First-principles data

| formula | space group | functional | result |
|---|---|---|---|
| Sc$_{4}$SnSbTe$_{2}$ | P2/m, #10 | r2SCAN+rVV10 | density of states at the Fermi level with spin-orbit coupling 0.30 per eV per atom |
| Mg$_{5}$Ir | C2/m, #12 | r2SCAN | mean Mg Bader volume 12.0 Å^3; mean Ir Bader volume 54.5 Å^3 |
| VMo2B2 | P4/mbm | r2SCAN | unscreened intraband plasma energy 4.58 eV; lowest of the three principal unscreened plasma energies 3.42 eV; solar absorptance at zero transmittance 39 %; luminous transmittance T$_{lum}$ for a 10 nm thin film 18 %; width of the hyperbolic region 0.00 eV; average imaginary part of the interband relative permittivity (800–2500 nm) 45 |
| Sr$_{4}$Pd$_{4}$O$_{11}$ | Pm, #6 | r2SCAN shifted to the HSE06 gap | zero-frequency electronic refractive index 3.72; high-frequency dielectric constant 13.8; real part of the complex refractive index at 589 nm 4.36; birefringence Δn at long wavelengths 0.267; birefringence Δn at 589 nm 0.406; threshold energy for direct absorption of 1 per micrometer 1.18 eV |
| V(BF$_{4}$)$_{2}$ | C2/m, #12 | r2SCAN+U+rVV10 | elastic stiffness C11 36.6 GPa; elastic stiffness C12 12.7 GPa; elastic stiffness C13 18.5 GPa; elastic stiffness C22 20.4 GPa; elastic stiffness C23 22.4 GPa; elastic stiffness C33 84.8 GPa |
| RuZnSn4 | I4/mcm | r2SCAN | principal EFG component V$_{zz}$ at the Ru site 0.37 ×10²¹ V/m²; quadrupole asymmetry parameter for ruthenium 0.00; magnitude of the Ru quadrupole coupling constant 4.12 MHz; highest ν$_{NQR}$(Ru) 1.24 MHz; principal EFG component V$_{zz}$ at the Zn site -7.42 ×10²¹ V/m²; quadrupole asymmetry parameter for zinc 0.00 |
| Ca4PtZn3 | Pmm2 | r2SCAN | formation energy from the elements -0.48 eV per atom |
| BiFeO$_{4}$ | Cmmm, #65 | r2SCAN+U | magnetic moment 0.00 μB per atom |
| Sr$_{2}$InRhO$_{5}$ | Cmc2$_{1}$, #36 | r2SCAN | elastic stiffness C44 49.4 GPa; elastic stiffness C55 17.2 GPa; elastic stiffness C66 47.0 GPa |
| Bi6MgO8(SO4)2 | C2 | r2SCAN | VB1–VB2 splitting 0.13 eV |
| Ba$_{5}$Bi$_{2}$OSe | P4/mmm, #123 | r2SCAN+rVV10 | atomic volume 37.5 Å³/atom |
| Li2AgTcF8 | Cmmm | r2SCAN | E(VB) − E(VB−1) in the spin channel of the valence-band maximum 0.00 eV |
| Ni2RuPt3 | Cmmm | r2SCAN | density of states at the Fermi level 1.07 per eV per atom |
| TlPuS$_{2}$ | P6$_{3}$/mmc, #194 | HSE06 | theoretical minimum direct band gap 2.62 eV |
| BaLaAuSe$_{2}$S | Cmcm, #63 | r2SCAN+rVV10 | average electron effective mass 0.85 m0 |
| Cs2NaAlSb2 | Ibam | r2SCAN+rVV10 | bulk modulus K 19 GPa |